Task: estimate the r2SCAN+U+rVV10 result for cesium potassium iron chloride (Cs$_{2}$KFeCl$_{6}$) (Fm$\bar{3}$m, cubic).
Answer: average atomic basin volume of cesium from Bader analysis 39.2 Å³, average atomic basin volume of potassium from Bader analysis 18.8 Å³, average atomic basin volume of iron from Bader analysis 9.0 Å³ and average atomic basin volume of chlorine from Bader analysis 32.4 Å³

Q: What does r2SCAN+rVV10 give for barium actinium aluminum telluride (BaAcAlTe$_{4}$) (P2$_{1}$/m, monoclinic)?
A: The average atomic basin volume of barium from Bader analysis is 29.5 Å³, the average atomic basin volume of aluminum from Bader analysis is 7.6 Å³, the average atomic basin volume of actinium from Bader analysis is 27.5 Å³ and the average atomic basin volume of tellurium from Bader analysis is 47.8 Å³.

Q: What does r2SCAN+U give for potassium copper fluoride (KCu$_{2}$F$_{5}$) (Imma, orthorhombic)?
A: The average atomic basin volume of potassium from Bader analysis is 19.5 Å³, the average atomic basin volume of copper from Bader analysis is 9.9 Å³ and the average atomic basin volume of fluorine from Bader analysis is 14.2 Å³.

Task: estimate the r2SCAN+rVV10 result for K2RaSnTe4 (I-42m).
Answer: average atomic basin volume of potassium from Bader analysis 22.3 Å³, average atomic basin volume of radium from Bader analysis 33.8 Å³, average atomic basin volume of tin from Bader analysis 25.0 Å³ and average atomic basin volume of tellurium from Bader analysis 49.7 Å³

Q: What does r2SCAN+rVV10 give for Rb$_{2}$GeTeSe$_{2}$ (C2/m, monoclinic)?
A: The average atomic basin volume of rubidium from Bader analysis is 30.0 Å³, the average atomic basin volume of germanium from Bader analysis is 17.4 Å³, the average atomic basin volume of tellurium from Bader analysis is 53.0 Å³ and the average atomic basin volume of selenium from Bader analysis is 41.7 Å³.

Q: What does r2SCAN+U+rVV10 give for cesium cobalt rhodium chloride (CsCoRhCl$_{6}$) (C2, monoclinic)?
A: The average atomic basin volume of cesium from Bader analysis is 38.4 Å³, the average atomic basin volume of cobalt from Bader analysis is 10.5 Å³, the average atomic basin volume of rhodium from Bader analysis is 13.2 Å³ and the average atomic basin volume of chlorine from Bader analysis is 28.3 Å³.

Task: estimate the r2SCAN+rVV10 result for SrSn$_{2}$Bi intermetallic (P4/mmm, tetragonal).
Answer: average atomic basin volume of strontium from Bader analysis 19.1 Å³, average atomic basin volume of tin from Bader analysis 31.6 Å³ and average atomic basin volume of bismuth from Bader analysis 35.1 Å³

Task: estimate the r²SCAN result for La$_{2}$Ni$_{3}$ZnGa$_{4}$ intermetallic (P$\bar{4}$m2, tetragonal).
Answer: average atomic basin volume of lanthanum from Bader analysis 21.4 Å³, average atomic basin volume of nickel from Bader analysis 16.7 Å³, average atomic basin volume of zinc from Bader analysis 16.2 Å³ and average atomic basin volume of gallium from Bader analysis 17.4 Å³

Task: estimate the r2SCAN+rVV10 result for magnesium telluride (Mg$_{2}$Te$_{3}$) (C2/c, monoclinic).
Answer: average atomic basin volume of magnesium from Bader analysis 7.2 Å³ and average atomic basin volume of tellurium from Bader analysis 43.3 Å³

Task: estimate the r²SCAN result for Ca$_{2}$Zn$_{3}$InGa$_{4}$ intermetallic (P$\bar{4}$m2, tetragonal).
Answer: average atomic basin volume of calcium from Bader analysis 14.7 Å³, average atomic basin volume of zinc from Bader analysis 19.0 Å³, average atomic basin volume of indium from Bader analysis 23.3 Å³ and average atomic basin volume of gallium from Bader analysis 22.0 Å³

Q: What does r²SCAN give for PdBe$_{5}$ intermetallic (F$\bar{4}$3m, cubic)?
A: The average atomic basin volume of palladium from Bader analysis is 26.0 Å³ and the average atomic basin volume of beryllium from Bader analysis is 2.6 Å³.

Q: What does r²SCAN give for V3AuN (Cmmm)?
A: The average atomic basin volume of vanadium from Bader analysis is 10.3 Å³, the average atomic basin volume of gold from Bader analysis is 23.0 Å³ and the average atomic basin volume of nitrogen from Bader analysis is 9.7 Å³.

Task: estimate the r²SCAN result for Y$_{3}$AgAl$_{2}$ intermetallic (P4/mmm, tetragonal).
Answer: average atomic basin volume of yttrium from Bader analysis 17.6 Å³, average atomic basin volume of silver from Bader analysis 28.9 Å³ and average atomic basin volume of aluminum from Bader analysis 30.1 Å³

Task: estimate the r2SCAN+rVV10 result for Ag3Sn2GeTe6 (C2/m).
Answer: average atomic basin volume of silver from Bader analysis 20.2 Å³, average atomic basin volume of tin from Bader analysis 22.4 Å³, average atomic basin volume of germanium from Bader analysis 19.7 Å³ and average atomic basin volume of tellurium from Bader analysis 32.0 Å³

Task: estimate the r²SCAN result for ZrRh intermetallic (Cmcm, orthorhombic).
Answer: average atomic basin volume of zirconium from Bader analysis 13.6 Å³ and average atomic basin volume of rhodium from Bader analysis 22.5 Å³

Task: estimate the r²SCAN result for La$_{2}$CaSiN (P4/mmm, tetragonal).
Answer: average atomic basin volume of calcium from Bader analysis 14.5 Å³, average atomic basin volume of lanthanum from Bader analysis 24.0 Å³, average atomic basin volume of silicon from Bader analysis 42.7 Å³ and average atomic basin volume of nitrogen from Bader analysis 15.6 Å³

Task: estimate the r²SCAN result for Sr12Cu5In (Immm).
Answer: average atomic basin volume of strontium from Bader analysis 28.3 Å³, average atomic basin volume of copper from Bader analysis 41.6 Å³ and average atomic basin volume of indium from Bader analysis 74.3 Å³

Task: estimate the r²SCAN result for LaMnRu intermetallic (Imma, orthorhombic).
Answer: average atomic basin volume of lanthanum from Bader analysis 21.6 Å³, average atomic basin volume of manganese from Bader analysis 16.2 Å³ and average atomic basin volume of ruthenium from Bader analysis 22.5 Å³

Task: estimate the r2SCAN+rVV10 result for ReCu$_{3}$Cl$_{2}$F$_{6}$ (C2/m, monoclinic).
Answer: average atomic basin volume of copper from Bader analysis 13.0 Å³, average atomic basin volume of rhenium from Bader analysis 11.4 Å³, average atomic basin volume of chlorine from Bader analysis 24.5 Å³ and average atomic basin volume of fluorine from Bader analysis 13.0 Å³

Q: What does r²SCAN give for yttrium palladium telluride (Y$_{4}$PdTe) (Pnma, orthorhombic)?
A: The average atomic basin volume of yttrium from Bader analysis is 21.3 Å³, the average atomic basin volume of palladium from Bader analysis is 37.0 Å³ and the average atomic basin volume of tellurium from Bader analysis is 40.4 Å³.

Q: What does r2SCAN+rVV10 give for Tl2Ce2PaS6 (C2/m)?
A: The average atomic basin volume of thallium from Bader analysis is 32.5 Å³, the average atomic basin volume of cerium from Bader analysis is 20.7 Å³, the average atomic basin volume of protactinium from Bader analysis is 20.3 Å³ and the average atomic basin volume of sulfur from Bader analysis is 32.4 Å³.

Task: estimate the r2SCAN+rVV10 result for Na3LaPu2Te6 (C2/m).
Answer: average atomic basin volume of sodium from Bader analysis 10.2 Å³, average atomic basin volume of lanthanum from Bader analysis 23.4 Å³, average atomic basin volume of plutonium from Bader analysis 23.4 Å³ and average atomic basin volume of tellurium from Bader analysis 49.2 Å³

Task: estimate the r²SCAN result for Sc$_{2}$Ni$_{3}$Ga$_{5}$ intermetallic (Cmc2$_{1}$, orthorhombic).
Answer: average atomic basin volume of scandium from Bader analysis 11.0 Å³, average atomic basin volume of nickel from Bader analysis 15.6 Å³ and average atomic basin volume of gallium from Bader analysis 16.0 Å³

Q: What does r²SCAN give for manganese gallium aluminum sulfide (MnGa$_{2}$AlS$_{6}$) (C2/c, monoclinic)?
A: The average atomic basin volume of manganese from Bader analysis is 10.3 Å³, the average atomic basin volume of gallium from Bader analysis is 12.4 Å³, the average atomic basin volume of aluminum from Bader analysis is 4.6 Å³ and the average atomic basin volume of sulfur from Bader analysis is 25.3 Å³.